Relaxed structures from a DFT study of an O vacancy near the interface of amorphous HfO2 on monolayer WS2

They can include metastable forms and reference structures, such as a clean host or a free molecule. Learned potentials proposed many of the starting structures, and made any amorphous part.

A periodic cell (H8Hf46O95S32W16, charge +2), relaxed in HSE06+D3(BJ):
197
Lattice="12.6808 0 0 0 10.9819 0 0 0 19.6542" pbc="T T T"
S 1.334 1.33 1.532
S 4.485 1.333 1.532
S 7.657 1.33 1.505
S 10.852 1.338 1.537
S 2.909 4.07 1.549
S 6.071 4.072 1.517
S 9.269 4.067 1.516
S 12.44 4.068 1.526
S 1.337 6.819 1.52
S 4.477 6.84 1.549
S 7.661 6.822 1.504
S 10.85 6.81 1.498
S 2.922 9.58 1.526
S 6.074 9.573 1.535
S 9.255 9.575 1.522
S 12.445 9.574 1.499
W 9.251 5.908 3.049
W 10.858 8.645 3.039
W 2.91 0.418 3.09
W 6.079 0.419 3.075
W 9.244 0.423 3.06
W 12.433 0.405 3.074
W 1.329 3.155 3.096
W 4.501 3.16 3.085
W 7.667 3.164 3.054
W 10.849 3.171 3.081
W 2.912 5.906 3.087
W 6.084 5.908 3.066
W 12.433 5.905 3.064
W 7.659 8.646 3.06
W 1.336 8.651 3.064
W 4.498 8.663 3.088
S 1.313 1.316 4.631
S 4.502 1.33 4.637
S 7.663 1.341 4.614
S 10.825 1.324 4.619
S 2.925 4.078 4.644
S 6.096 4.082 4.615
S 9.246 4.087 4.612
S 12.427 4.092 4.631
S 1.329 6.825 4.625
S 4.509 6.823 4.626
S 7.672 6.822 4.607
S 10.831 6.822 4.592
S 9.261 9.546 4.573
S 12.431 9.546 4.599
S 2.907 9.564 4.635
S 6.093 9.569 4.634
H 8.932 10.14 6.695
H 11.358 7.399 6.926
O 2.489 1.941 7.227
H 8.976 3.377 7.18
O 11.931 10.634 7.344
O 12.102 2.529 7.4
H 6.331 5.363 7.415
O 12.177 7.472 7.426
O 9.154 10.785 7.37
Hf 10.743 1.172 7.539
O 6.693 6.248 7.566
O 3.634 6.617 7.585
O 1.594 4.712 7.657
O 5.354 3.832 7.803
O 4.329 9.715 7.884
O 8.941 2.809 7.963
O 1.925 9.7 8.035
Hf 3.627 4.735 8.2
Hf 3.116 0.437 8.329
O 5.174 1.028 8.338
Hf 1.109 2.797 8.346
O 11.073 4.911 8.434
O 7.507 9.005 8.427
Hf 12.668 9.255 8.469
Hf 0.12 5.792 8.594
Hf 6.576 2.55 8.715
Hf 3.28 8.146 8.704
Hf 5.959 10.163 8.955
O 1.322 7.452 9.137
Hf 7.2 7.06 9.23
O 7.479 0.648 9.337
O 10.453 0.732 9.444
O 1.204 1.082 9.377
O 9.097 6.383 9.393
O 10.672 8.848 9.45
Hf 9.073 10.087 9.408
O 3.038 3.207 9.531
O 7.471 4.32 9.628
Hf 9.596 4.376 9.646
O 5.282 8.022 9.65
O 0.737 4.22 10.069
O 3.617 5.604 10.074
O 3.341 0.052 10.345
O 12.124 6.532 10.437
O 0.493 9.658 10.44
O 5.97 2.481 10.605
O 11.109 3.211 10.659
O 8.312 8.478 10.737
Hf 10.118 7.401 10.918
O 3.086 8.224 10.89
O 6.088 10.289 11
O 8.582 2.6 11.112
O 6.562 6.229 11.102
Hf 0.875 7.838 11.203
Hf 1.231 0.485 11.261
Hf 2.71 4.051 11.298
Hf 10.332 1.518 11.359
O 10.191 5.39 11.432
Hf 4.621 6.782 11.353
O 8.938 10.861 11.374
Hf 7.179 1.063 11.515
Hf 6.822 4.154 11.588
Hf 12.117 4.72 11.668
Hf 4.067 10.066 11.891
O 1.422 5.613 11.982
O 1.825 2.315 12.129
O 11.528 8.234 12.137
O 12.095 0.747 12.184
O 4.817 4.454 12.183
Hf 7.447 9.073 12.529
O 5.396 8.475 12.551
O 2.193 10.314 12.613
O 4.739 0.54 12.988
O 9.121 7.715 13.046
O 6.868 2.449 13.101
O 8.177 4.707 13.068
O 1.383 7.977 13.094
O 3.655 6.663 13.151
O 7.322 10.852 13.323
O 9.973 1.762 13.366
O 12.331 3.615 13.389
O 2.743 4.157 13.636
O 12.152 6.153 13.717
Hf 1.744 6.158 14.012
Hf 11.021 7.875 14.035
Hf 1.345 2.763 14.159
O 5.975 5.95 14.159
Hf 11.558 0.702 14.258
Hf 8.572 3.053 14.31
Hf 4.609 4.488 14.408
Hf 8.004 6.323 14.425
Hf 1.489 9.492 14.426
O 12.045 9.668 14.37
Hf 5.946 0.907 14.489
Hf 4.894 7.685 14.464
O 7.013 8.288 14.471
O 1.222 0.605 14.62
O 3.479 9.142 14.844
O 4.745 2.508 15.076
O 9.965 6.191 15.091
Hf 11.554 4.812 15.29
O 0.955 4.65 15.371
O 3.476 5.966 15.446
O 1.234 7.605 15.41
O 12.426 2.143 15.492
O 7.79 4.572 15.518
O 7.525 1.863 15.569
O 10.14 3.348 15.592
O 10.243 0.561 15.679
O 9.903 8.738 15.745
O 5.63 10.311 15.686
O 2.266 2.629 16.095
O 5.254 4.517 16.545
O 11.91 6.557 16.494
O 7.816 6.968 16.484
O 5.152 7.796 16.466
Hf 7.006 8.938 16.628
O 1.57 9.762 16.616
Hf 1.261 0.833 16.779
Hf 3.838 9.585 16.866
O 8.052 10.577 17.016
Hf 4.241 2.551 17.072
Hf 10.089 7.193 17.083
Hf 11.194 2.198 17.157
Hf 10.226 10.25 17.22
O 12.051 0.244 17.347
O 3.301 0.592 17.276
Hf 1.233 4.045 17.346
O 11.833 4.16 17.286
Hf 7.19 5.082 17.344
Hf 0.767 7.789 17.29
Hf 7.707 1.582 17.533
Hf 3.785 6.096 17.458
O 1.614 5.99 17.848
O 2.968 8.002 17.81
O 5.758 1.61 17.901
O 11.533 8.577 17.854
O 3.24 4.078 18.018
O 0.58 2.273 18.095
O 7.83 3.456 18.143
O 9.702 1.241 18.152
O 9.134 5.715 18.208
O 8.894 8.612 18.185
O 5.59 9.533 18.153
O 5.636 6.03 18.522
H 5.749 10.408 18.529
H 9.534 4.997 18.705
H 8.845 8.604 19.146
H 5.795 6.611 19.27

A periodic cell (H8Hf46O95S32W16, charge +1, net moment 1 μB), relaxed in HSE06+D3(BJ):
197
Lattice="12.6808 0 0 0 10.9819 0 0 0 19.6542" pbc="T T T"
S 1.306 1.358 1.535
S 4.459 1.362 1.535
S 7.631 1.359 1.513
S 10.823 1.367 1.542
S 2.881 4.098 1.548
S 6.045 4.101 1.522
S 9.239 4.094 1.523
S 12.41 4.095 1.526
S 1.31 6.847 1.516
S 10.82 6.838 1.498
S 4.453 6.865 1.547
S 7.632 6.851 1.509
S 2.897 9.609 1.525
S 6.048 9.604 1.54
S 9.226 9.608 1.525
S 12.415 9.606 1.498
W 10.831 8.674 3.039
W 2.882 0.447 3.092
W 6.051 0.448 3.081
W 12.405 0.435 3.078
W 9.218 0.452 3.067
W 1.301 3.183 3.097
W 4.472 3.189 3.088
W 7.639 3.192 3.062
W 10.821 3.199 3.086
W 2.885 5.934 3.085
W 6.055 5.936 3.07
W 9.223 5.936 3.052
W 12.405 5.934 3.063
W 1.308 8.678 3.059
W 4.47 8.689 3.089
W 7.633 8.675 3.064
S 1.288 1.346 4.637
S 4.472 1.36 4.64
S 7.635 1.369 4.622
S 10.799 1.355 4.625
S 2.895 4.108 4.644
S 6.065 4.111 4.621
S 9.22 4.117 4.617
S 12.401 4.123 4.632
S 10.804 6.85 4.59
S 1.302 6.854 4.622
S 4.478 6.85 4.63
S 7.644 6.851 4.612
S 2.878 9.59 4.633
S 6.064 9.597 4.636
S 9.236 9.574 4.577
S 12.406 9.573 4.597
H 9.022 10.113 6.714
H 11.293 7.444 6.934
O 2.501 2.05 7.243
H 8.999 3.394 7.162
O 11.882 10.675 7.277
O 12.046 2.579 7.367
O 12.147 7.53 7.367
O 9.142 10.782 7.393
H 6.302 5.417 7.478
Hf 10.707 1.206 7.577
O 1.601 4.78 7.637
O 6.724 6.282 7.597
O 3.641 6.631 7.674
O 5.341 3.888 7.85
O 8.946 2.81 7.932
O 4.31 9.811 7.856
O 1.905 9.797 7.976
Hf 3.099 0.537 8.338
O 5.187 1.095 8.303
Hf 1.044 2.872 8.337
Hf 3.603 4.742 8.306
O 11.01 5.023 8.359
Hf 12.65 9.307 8.4
O 7.56 8.991 8.524
Hf 0.108 5.84 8.579
Hf 3.247 8.242 8.647
Hf 6.593 2.591 8.703
Hf 5.974 10.217 8.896
O 1.285 7.54 9.074
O 7.516 0.663 9.334
O 1.075 1.139 9.315
Hf 7.204 7.064 9.282
O 10.705 8.838 9.428
Hf 9.104 10.063 9.447
O 10.451 0.723 9.479
O 9.097 6.425 9.451
O 2.97 3.222 9.61
O 7.517 4.341 9.617
Hf 9.629 4.409 9.623
O 5.293 8.1 9.602
O 0.55 4.267 9.894
O 3.712 5.548 10.2
O 3.178 0.181 10.352
O 0.437 9.738 10.365
O 12.213 6.562 10.481
O 5.967 2.524 10.576
O 11.097 3.19 10.628
O 3.045 8.295 10.773
O 5.795 10.561 10.835
Hf 10.221 7.361 10.938
O 8.451 8.524 10.887
O 8.559 2.603 11.131
O 6.491 6.207 11.091
Hf 1.204 0.548 11.2
Hf 0.88 7.986 11.167
Hf 4.626 6.988 11.306
Hf 10.318 1.551 11.386
O 10.269 5.359 11.394
O 8.927 10.879 11.422
Hf 7.118 1.054 11.486
Hf 2.99 3.991 11.474
Hf 6.867 4.147 11.597
Hf 12.203 4.673 11.639
Hf 4.043 10.195 11.899
O 1.52 5.369 12.008
O 1.83 2.314 12.136
O 12.074 0.754 12.2
O 11.597 8.286 12.159
O 4.911 4.231 12.331
O 5.197 8.597 12.527
O 2.076 10.245 12.524
Hf 8.243 9.268 12.791
O 1.468 7.878 13.041
O 4.556 0.628 13.1
O 6.873 2.427 13.103
O 8.218 4.68 13.071
O 3.742 6.554 13.13
O 9.311 7.462 13.066
O 7.186 10.877 13.256
O 9.947 1.718 13.389
O 12.318 3.556 13.386
O 2.824 4.053 13.727
O 12.194 6.094 13.666
Hf 1.81 6.081 13.991
Hf 11.123 7.831 14.079
Hf 11.53 0.602 14.241
Hf 1.353 2.698 14.156
O 6.023 5.979 14.192
Hf 8.566 3.009 14.317
Hf 8.051 6.288 14.425
Hf 4.984 7.742 14.36
O 7.166 8.316 14.423
Hf 1.543 9.439 14.385
O 12.129 9.614 14.439
Hf 5.921 0.897 14.49
Hf 4.68 4.479 14.475
O 1.308 0.555 14.623
O 3.506 9.118 14.839
O 9.995 6.114 15.147
O 4.8 2.509 15.169
Hf 11.573 4.748 15.237
O 0.968 4.587 15.35
O 1.284 7.557 15.363
O 12.431 2.039 15.469
O 7.781 4.53 15.521
O 3.471 5.899 15.467
O 7.535 1.81 15.579
O 10.151 3.292 15.586
O 10.252 0.509 15.711
O 5.667 10.289 15.683
O 9.939 8.686 15.772
O 2.274 2.572 16.114
O 11.961 6.548 16.414
O 5.208 7.804 16.392
O 7.851 6.935 16.489
O 5.282 4.525 16.611
Hf 7.046 8.899 16.603
O 1.608 9.706 16.611
Hf 1.276 0.769 16.764
Hf 3.877 9.53 16.85
Hf 11.209 2.149 17.137
Hf 4.242 2.481 17.119
Hf 10.142 7.128 17.089
O 8.082 10.533 17.058
O 11.846 4.127 17.246
Hf 0.81 7.746 17.249
Hf 10.256 10.196 17.249
O 3.322 0.543 17.297
Hf 1.244 4 17.325
O 12.072 0.185 17.372
Hf 7.211 5.066 17.352
Hf 7.728 1.546 17.539
Hf 3.81 6.035 17.451
O 1.629 5.946 17.838
O 3.021 7.946 17.796
O 5.784 1.569 17.946
O 11.589 8.504 17.869
O 3.249 4.029 18.039
O 0.574 2.236 18.077
O 7.846 3.428 18.146
O 9.725 1.216 18.169
O 9.162 5.683 18.239
O 8.958 8.558 18.204
O 5.629 9.47 18.15
O 5.67 6.072 18.527
H 5.794 10.339 18.533
H 9.548 4.937 18.702
H 5.839 6.768 19.166
H 8.894 8.507 19.16

A periodic cell (H8Hf46O95S32W16), relaxed in HSE06+D3(BJ):
197
Lattice="12.6808 0 0 0 10.9819 0 0 0 19.6542" pbc="T T T"
S 1.294 1.39 1.535
S 4.449 1.394 1.536
S 7.62 1.391 1.518
S 10.81 1.397 1.544
S 6.035 4.131 1.525
S 9.226 4.122 1.527
S 12.397 4.124 1.528
S 1.299 6.875 1.518
S 4.443 6.893 1.547
S 7.622 6.88 1.51
S 10.808 6.867 1.5
S 2.886 9.639 1.524
S 6.036 9.635 1.541
S 9.217 9.644 1.528
S 12.403 9.637 1.498
S 2.87 4.129 1.551
W 10.82 8.704 3.04
W 2.871 0.477 3.092
W 6.04 0.479 3.084
W 9.207 0.484 3.072
W 12.394 0.465 3.079
W 1.29 3.214 3.099
W 4.461 3.22 3.09
W 7.627 3.222 3.067
W 10.809 3.228 3.09
W 2.874 5.965 3.088
W 6.044 5.967 3.072
W 9.212 5.966 3.055
W 12.394 5.964 3.065
W 1.297 8.709 3.059
W 4.459 8.718 3.089
W 7.622 8.706 3.064
S 1.276 1.376 4.638
S 4.459 1.39 4.642
S 7.623 1.399 4.627
S 10.789 1.383 4.628
S 2.882 4.137 4.646
S 6.052 4.143 4.625
S 9.209 4.147 4.622
S 12.389 4.153 4.636
S 1.291 6.885 4.624
S 4.467 6.881 4.632
S 7.634 6.883 4.613
S 10.793 6.88 4.592
S 2.867 9.621 4.632
S 6.053 9.626 4.638
S 9.226 9.602 4.577
S 12.396 9.602 4.597
H 9.052 10.096 6.717
H 11.261 7.436 6.971
O 2.485 2.039 7.241
H 8.975 3.408 7.17
O 11.874 10.67 7.272
O 12.035 2.581 7.357
O 12.136 7.522 7.359
O 9.134 10.774 7.39
H 6.29 5.421 7.453
Hf 10.704 1.2 7.574
O 1.594 4.77 7.634
O 6.724 6.282 7.56
O 3.638 6.613 7.671
O 5.328 3.88 7.836
O 4.312 9.803 7.848
O 8.914 2.817 7.934
O 1.908 9.794 7.963
Hf 3.099 0.531 8.335
O 5.188 1.091 8.281
Hf 1.031 2.864 8.347
Hf 3.592 4.725 8.319
O 10.989 5.034 8.357
Hf 12.651 9.296 8.4
Hf 0.099 5.832 8.583
Hf 3.247 8.231 8.637
O 7.571 8.958 8.565
Hf 6.591 2.591 8.696
Hf 5.983 10.204 8.884
O 1.283 7.535 9.057
O 7.505 0.659 9.31
O 1.033 1.128 9.312
Hf 7.182 7.009 9.281
O 10.721 8.846 9.418
O 10.454 0.73 9.473
O 9.098 6.461 9.472
Hf 9.109 10.051 9.46
O 2.953 3.201 9.61
O 7.477 4.42 9.594
Hf 9.607 4.439 9.635
O 5.29 8.075 9.587
O 0.544 4.263 9.89
O 3.72 5.522 10.208
O 3.149 0.189 10.338
O 0.436 9.719 10.354
O 12.221 6.557 10.474
O 5.955 2.537 10.557
O 11.092 3.223 10.603
O 3.048 8.287 10.752
O 5.771 10.572 10.805
O 8.539 8.582 10.949
O 8.536 2.653 11.046
Hf 10.243 7.377 10.966
O 6.475 6.222 11.119
Hf 1.155 0.53 11.198
Hf 0.889 7.971 11.183
Hf 10.299 1.6 11.344
Hf 4.603 6.983 11.318
O 10.265 5.37 11.405
O 8.905 10.939 11.384
Hf 7.097 1.052 11.473
Hf 2.979 3.961 11.494
Hf 6.852 4.159 11.591
Hf 12.208 4.682 11.658
Hf 4.028 10.211 11.882
O 1.538 5.367 11.991
O 1.796 2.284 12.12
O 12.02 0.75 12.21
O 11.656 8.275 12.161
O 4.907 4.223 12.336
O 5.161 8.609 12.509
O 2.056 10.226 12.492
Hf 8.437 9.378 12.861
O 1.533 7.859 13.036
O 4.587 0.648 13.053
O 6.876 2.434 13.076
O 8.197 4.7 13.066
O 9.335 7.471 13.083
O 3.784 6.519 13.175
O 7.191 10.877 13.241
O 9.793 1.695 13.32
O 12.303 3.559 13.377
O 12.207 6.106 13.632
O 2.807 3.997 13.715
Hf 1.815 6.052 13.998
Hf 11.106 0.28 14.089
Hf 11.125 7.881 14.107
Hf 1.325 2.579 14.164
O 6.036 5.976 14.236
Hf 8.539 3.036 14.314
Hf 5.05 7.769 14.347
Hf 8.067 6.315 14.428
O 7.21 8.342 14.426
Hf 1.608 9.44 14.39
Hf 5.923 0.898 14.48
Hf 4.656 4.478 14.478
O 12.227 9.586 14.509
O 1.721 0.526 14.686
O 3.554 9.091 14.855
O 4.812 2.506 15.174
Hf 11.58 4.752 15.174
O 10.004 6.133 15.155
O 0.952 4.546 15.331
O 12.469 1.769 15.386
O 1.348 7.531 15.367
O 10.193 3.259 15.481
O 7.814 4.547 15.539
O 3.429 5.81 15.507
O 7.536 1.807 15.574
O 5.697 10.3 15.683
O 10.2 0.507 15.792
O 9.97 8.698 15.856
O 2.279 2.58 16.131
O 11.989 6.553 16.38
O 5.242 7.811 16.382
O 7.866 6.949 16.506
O 5.293 4.517 16.631
Hf 7.064 8.906 16.604
O 1.637 9.66 16.645
Hf 1.281 0.716 16.727
Hf 3.889 9.502 16.863
Hf 11.237 2.085 17.034
Hf 4.235 2.446 17.125
Hf 10.184 7.105 17.114
O 11.839 4.083 17.166
Hf 0.837 7.715 17.247
O 8.085 10.521 17.161
O 3.339 0.522 17.324
Hf 1.236 3.97 17.302
Hf 10.27 10.179 17.347
O 12.07 0.121 17.428
Hf 7.208 5.078 17.355
Hf 7.751 1.557 17.537
Hf 3.804 5.975 17.47
O 3.057 7.903 17.813
O 5.804 1.559 17.95
O 1.627 5.911 17.86
O 11.63 8.434 17.937
O 0.552 2.21 18.029
O 3.252 3.99 18.071
O 9.749 1.262 18.182
O 7.823 3.44 18.165
O 5.64 9.467 18.158
O 9.18 5.664 18.25
O 9.009 8.525 18.267
O 5.671 6.092 18.543
H 5.812 10.352 18.504
H 9.552 4.877 18.655
H 5.83 6.867 19.084
H 8.928 8.4 19.213

A periodic cell (H16Hf92O191S64W32, charge +2), relaxed in HSE06+D3(BJ):
395
Lattice="12.6809 10.9819 0 -12.6808 10.9819 0 0 0 19.6542" pbc="T T T"
S 1.289 1.404 1.532
S -3.462 4.142 1.528
S -0.291 4.142 1.532
S -5.066 6.898 1.522
S -1.883 6.887 1.518
S 1.286 6.893 1.528
S 4.43 6.908 1.548
S 7.614 6.888 1.506
S 6.022 9.645 1.532
S 9.206 9.646 1.514
S -9.801 9.651 1.527
S -0.293 9.652 1.521
S 2.868 9.652 1.53
S -8.235 12.386 1.543
S -5.063 12.382 1.539
S 1.276 12.383 1.546
S 4.433 12.388 1.532
S 7.607 12.387 1.504
S 10.803 12.395 1.533
S -6.651 15.119 1.532
S -3.461 15.111 1.539
S -0.297 15.115 1.542
S 6.024 15.128 1.524
S -1.88 17.855 1.501
S 1.288 17.867 1.522
S -0.284 20.625 1.492
S 2.863 4.142 1.555
S -6.649 9.65 1.552
S -3.472 9.664 1.558
S -1.882 12.39 1.573
S 2.857 15.121 1.553
S 4.434 17.891 1.552
W -1.872 19.697 3.033
W -0.298 0.474 3.068
W -1.882 3.24 3.087
W 1.279 3.225 3.1
W -6.647 5.978 3.076
W -3.48 5.978 3.067
W -0.297 5.976 3.076
W 2.865 5.979 3.092
W 6.034 5.98 3.07
W -8.231 8.732 3.095
W -5.07 8.719 3.082
W -1.872 8.718 3.065
W 1.285 8.723 3.074
W 4.45 8.733 3.088
W 7.61 8.719 3.054
W -9.82 11.471 3.093
W -6.65 11.473 3.098
W -3.483 11.481 3.105
W -0.296 11.46 3.102
W 2.86 11.473 3.094
W 6.03 11.471 3.073
W 9.195 11.475 3.053
W -8.228 14.214 3.095
W -5.062 14.217 3.081
W -1.881 14.224 3.11
W 1.28 14.208 3.108
W 4.451 14.213 3.088
W 7.617 14.216 3.06
W -3.479 16.961 3.058
W -0.298 16.957 3.073
W 2.864 16.958 3.09
W 1.288 19.702 3.059
S 1.259 1.383 4.63
S -3.483 4.15 4.622
S -0.303 4.159 4.638
S 2.875 4.15 4.649
S -5.061 6.889 4.625
S -1.897 6.887 4.609
S 1.285 6.895 4.634
S 4.462 6.899 4.631
S 7.622 6.901 4.609
S -9.827 9.634 4.635
S -3.47 9.611 4.602
S -0.292 9.614 4.622
S 2.863 9.636 4.637
S 6.047 9.64 4.63
S 9.212 9.618 4.566
S -8.237 12.385 4.648
S -5.074 12.398 4.649
S 1.275 12.373 4.648
S 4.457 12.382 4.637
S 7.616 12.388 4.614
S 10.774 12.368 4.614
S -6.639 15.144 4.628
S 2.879 15.131 4.649
S 6.044 15.132 4.623
S -3.484 15.15 4.634
S -1.899 17.882 4.595
S 1.284 17.881 4.627
S 4.456 17.874 4.635
S -0.298 20.597 4.59
S -6.643 9.638 4.651
S -1.893 12.383 4.662
S -0.295 15.15 4.651
H -3.63 10.131 6.715
H 8.824 10.156 6.716
H -1.367 7.415 6.951
H -1.377 18.339 6.982
H -3.733 3.377 7.178
O 2.525 12.914 7.233
O -10.258 12.971 7.201
H -3.599 14.377 7.152
O -0.657 2.535 7.326
O 11.861 10.621 7.291
O -0.524 7.485 7.409
O -0.696 10.677 7.398
O -3.459 10.774 7.407
O 9.084 10.8 7.377
H -6.374 16.402 7.399
O -0.523 18.442 7.409
O 6.703 6.293 7.531
Hf 10.687 12.14 7.541
H 6.344 16.369 7.513
O 1.547 4.728 7.616
O -5.964 6.274 7.637
O 3.611 6.595 7.574
Hf -1.899 12.194 7.614
O -0.496 13.504 7.582
O 3.645 17.638 7.649
O 4.403 9.634 7.689
O 1.67 15.671 7.702
O -7.351 14.849 7.753
O -8.398 9.803 7.861
O -3.648 13.809 7.934
O 8.906 13.776 7.948
O 5.365 14.861 7.858
O 1.952 9.684 7.996
O -10.802 9.764 8.008
O 5.241 12.023 8.149
Hf 3.583 4.707 8.173
Hf 3.187 11.345 8.192
Hf 1.008 2.821 8.306
Hf -9.612 11.5 8.341
O -7.544 12.078 8.287
Hf 3.664 15.772 8.324
O -1.62 4.921 8.427
O -1.633 15.96 8.36
Hf -0.062 20.237 8.428
O -5.127 9.007 8.512
O 7.456 9.024 8.465
Hf 0.004 9.243 8.479
Hf 1.233 13.767 8.472
Hf 0.112 5.814 8.58
Hf 0.141 16.744 8.606
Hf -9.444 8.234 8.674
Hf 3.321 8.152 8.673
Hf 6.591 13.527 8.711
Hf -6.126 13.576 8.678
Hf -6.724 10.229 8.875
Hf 5.871 10.207 8.975
O 1.324 7.466 9.116
O 1.303 18.463 9.098
Hf 7.19 7.088 9.216
O 1.04 1.118 9.321
Hf -5.469 7.086 9.302
O -5.207 11.68 9.271
Hf -3.579 10.068 9.437
Hf 9.02 10.081 9.426
O 7.443 11.632 9.376
O 10.414 11.708 9.441
O -3.584 17.403 9.365
O -2.028 19.841 9.415
O 3.001 3.165 9.501
O -3.581 6.389 9.459
O -1.976 8.843 9.457
O -2.211 11.713 9.506
O 1.513 12.011 9.498
O 5.257 7.994 9.644
O -7.391 8.102 9.615
O 3.069 14.236 9.632
O -5.201 15.332 9.562
O 7.499 15.287 9.648
Hf -3.074 15.417 9.59
Hf -3.076 4.362 9.663
O 0.732 4.226 10.026
O 3.614 5.56 10.045
O 3.939 10.699 10.024
O 0.623 15.204 10.003
O 3.664 16.592 10.209
O -0.533 6.508 10.436
O 0.503 9.665 10.435
O -9.535 11.151 10.353
O -0.514 17.528 10.449
O 0.433 20.663 10.39
O -6.766 13.543 10.545
O -1.549 3.169 10.632
O 5.97 13.442 10.598
O -1.62 14.215 10.646
O 8.351 8.459 10.744
O -6.914 10.578 10.81
O 3.041 19.289 10.811
O 3.09 8.168 10.885
O -4.245 8.534 10.877
Hf -2.538 18.393 10.901
Hf -2.485 7.344 10.965
O -6.196 6.2 11.09
O 6.567 6.231 11.083
O 6.275 10.161 11.06
O -4.179 13.631 11.095
O 8.577 13.573 11.135
Hf 0.906 7.823 11.209
Hf -11.506 11.495 11.205
Hf 0.871 18.89 11.181
Hf 2.732 4.026 11.279
Hf 4.611 6.735 11.345
Hf -8.051 6.992 11.329
O -3.85 10.937 11.342
O -2.446 5.323 11.428
O 8.944 10.849 11.396
Hf 1.086 11.474 11.35
Hf 10.312 12.485 11.369
Hf -2.444 12.585 11.363
O -2.475 16.393 11.395
Hf 7.157 12.017 11.55
Hf -5.63 12.07 11.459
Hf 2.892 15.027 11.471
Hf 6.83 15.109 11.606
Hf -5.839 15.164 11.552
Hf -0.525 4.677 11.651
Hf -0.539 15.693 11.671
Hf 4.187 9.997 11.823
Hf -8.664 10.188 11.895
O 1.45 5.598 11.961
O 1.462 16.476 12.011
O 1.77 2.333 12.105
O 4.81 4.482 12.146
O -1.048 8.209 12.146
O 1.789 13.287 12.133
O -1.141 19.251 12.128
O -0.624 0.733 12.199
O -0.686 11.759 12.235
O 4.861 15.23 12.31
O -7.456 8.614 12.527
Hf 7.48 9.082 12.53
O 2.283 10.363 12.459
O 5.41 8.425 12.557
O -10.605 10.282 12.56
Hf -4.44 9.313 12.792
O 4.889 11.522 12.848
O -3.421 7.417 13.03
O -4.502 4.69 13.079
O 1.482 8.003 13.073
O -8.153 11.626 13.077
O 6.909 13.409 13.123
O -5.904 13.489 13.075
O -4.493 15.705 13.059
O -3.534 18.688 13.052
O 1.437 18.897 13.065
O 3.682 6.626 13.165
O -5.548 10.918 13.218
O 3.724 17.559 13.153
O -2.898 12.703 13.348
O -0.34 3.621 13.399
O 7.385 10.838 13.382
O 9.982 12.751 13.379
O -0.401 14.594 13.398
O -2.741 9.844 13.547
O 2.766 4.128 13.622
O -0.479 6.181 13.729
O 2.75 15.06 13.701
O -0.529 17.142 13.687
Hf 1.762 6.162 14.007
Hf 1.76 17.086 14.015
Hf -1.651 18.855 14.023
Hf -1.629 7.975 14.083
Hf 1.361 2.752 14.155
O 6.009 5.916 14.152
O -6.682 5.996 14.208
Hf -1.544 11.365 14.197
Hf 1.301 13.631 14.169
Hf 11.567 11.676 14.258
Hf -4.172 14.045 14.303
Hf 8.591 14.028 14.326
Hf 4.625 4.474 14.394
Hf -4.637 6.315 14.434
Hf -7.708 7.772 14.365
O -5.517 8.346 14.431
Hf 1.632 9.521 14.409
Hf -4.657 17.309 14.426
Hf 1.49 20.445 14.398
O -0.631 20.64 14.372
Hf 4.927 7.643 14.471
O 7.025 8.274 14.477
O -0.414 9.636 14.525
Hf -6.797 11.894 14.472
Hf 5.962 11.9 14.479
Hf 4.62 15.487 14.453
O -11.437 11.571 14.62
O 1.695 11.58 14.654
O -9.217 9.124 14.834
O 3.594 9.156 14.84
O -7.928 13.519 15.114
O 4.764 13.477 15.107
O -2.704 17.178 15.088
O -2.678 6.214 15.182
Hf -1.146 15.767 15.232
Hf -1.093 4.843 15.266
O 0.989 4.638 15.364
O 1.391 7.6 15.409
O -0.258 12.772 15.38
O 0.916 15.583 15.354
O 1.206 18.565 15.384
O -0.233 2.127 15.488
O -4.868 4.57 15.537
O 3.525 5.932 15.453
O -2.526 14.275 15.499
O -4.87 15.558 15.533
O 3.41 16.879 15.479
O -2.506 3.359 15.588
O -5.18 12.804 15.554
O 7.535 12.839 15.583
O -7.033 10.294 15.655
O 5.68 10.349 15.719
O 10.25 11.539 15.681
O 9.907 8.741 15.752
O -2.69 8.74 15.918
O -2.524 11.547 15.861
O 2.284 2.616 16.097
O 2.246 13.618 16.123
O -7.509 7.822 16.395
O -0.671 6.586 16.46
O -4.86 6.984 16.514
O 7.842 6.965 16.493
O 5.202 7.793 16.47
O -0.767 17.5 16.512
Hf -5.673 8.924 16.608
Hf 7.046 8.944 16.618
O -11.105 9.743 16.608
O 1.655 9.73 16.631
O -7.391 15.503 16.587
O 5.262 15.509 16.575
Hf 1.271 11.755 16.733
Hf -8.844 9.546 16.844
Hf -11.405 11.798 16.767
Hf 3.89 9.584 16.881
Hf -1.467 2.215 17.145
O 8.081 10.582 17.069
Hf -1.473 13.081 17.082
Hf -8.419 13.511 17.097
Hf 4.224 13.495 17.091
Hf -2.573 18.165 17.079
Hf -2.487 7.156 17.159
Hf 10.242 10.253 17.223
O -4.631 10.518 17.17
O -0.863 15.059 17.192
Hf 1.26 4.04 17.335
O -0.821 4.182 17.279
Hf -5.487 5.105 17.349
Hf 0.85 7.783 17.282
O -9.361 11.555 17.271
O 3.324 11.567 17.314
Hf 1.213 14.997 17.326
Hf 0.77 18.741 17.27
Hf -2.422 10.201 17.407
O -0.613 11.135 17.43
O 12.063 11.228 17.351
Hf -5.472 16.058 17.36
Hf 3.83 6.072 17.467
Hf -4.934 12.54 17.518
Hf 7.713 12.578 17.545
Hf 3.771 17.027 17.455
O 3.045 7.987 17.839
O 2.977 18.948 17.79
O -1.126 19.552 17.847
O 1.674 5.975 17.856
O -6.886 12.575 17.91
O 5.77 12.597 17.935
O 1.602 16.943 17.858
O 3.265 4.051 18.039
O -1.035 8.491 17.979
O 0.553 13.216 18.041
O 3.236 15.032 18.042
O 0.593 2.275 18.085
O -7.102 9.501 18.142
O -4.844 14.423 18.146
O -3.54 5.706 18.248
O 8.922 8.596 18.196
O 5.641 9.52 18.168
O -2.951 12.246 18.232
O 9.723 12.257 18.152
O 7.824 14.454 18.161
O -3.508 16.677 18.213
O -3.653 8.554 18.32
H -6.922 10.375 18.51
H 5.807 10.399 18.529
O 5.633 17.06 18.522
O 5.67 6.044 18.557
H -3.18 4.949 18.716
H -3.096 15.929 18.651
H 5.844 6.708 19.228
H -6.887 6.759 19.179
H 8.859 8.591 19.155
H -3.732 8.41 19.264
